| Formula | Space group | Theory | Result |
|---|---|---|---|
| Y2Cu2In | #71 | r2SCAN+D3(BJ) | energy of formation -0.40 eV per atom |
| Ca6TiS8 | #225 | PET-OMat-S (machine-learned potential) | lowest optical phonon at the zone centre (negative if imaginary) 102.7 cm⁻¹ |
| Sr2HfTe4 | #55 | r2SCAN | lowest optical phonon at the zone centre (negative if imaginary) 15.43 cm⁻¹; mean lattice thermal conductivity at 300 K 1.102 W/(m K); mean lattice thermal conductivity at 300 K with a single isotope of each element 1.106 W/(m K) |
| AgCuAl2Se4 | I-4 | vdW-DF2 | energy of formation -0.73 eV per atom |